1. LaYNi<sub>4</sub>Sn<sub>2</sub> (P-6m2), (11-20)-oriented surface, 10.9-Å-thick slab: DFT-HSE06 work function 3.84 eV